bare (0001) β-Si3N4, surface N atom (bonded to 2 Si, and to C of the adsorbate; 0.3 Å below the adsorbate-free surface's top heavy atom; one of 2 alike) beside intact adsorbed hexafluoroacetylacetone (enol), coverage 0.67 per nm²
functional: HSE06 ΔSCF on r²SCAN+rVV10 geometries
remark: its lab check passed, but had no case like this; the surface is metastable, as it has a lower form; at best metastable, as a reacted form is lower
N 1s core-level binding energy (CLBE, from the surface's pre-adsorption vacuum level, aligned to one measured peak): 403.63 eV
N 1s binding energy shift relative to the substrate peak: 0.97 eV